Simulation summary

At the r2SCAN+SOC level, N substituting for C in Mo5Ge3C (space group P63/mcm) (1 in 4) shows a near-Fermi-level density of states (DOS, window half-width ≈ 0.4 eV) of 0.687 states/eV per atom.

According to HISS+SOC, the (11-20) surface plane of Mg<sub>2</sub>Pb<sub>3</sub>S<sub>3</sub>Se<sub>2</sub> (space group R3m) (4.0 Å thick) has a calculated VBM–CBM gap of 3.04 eV.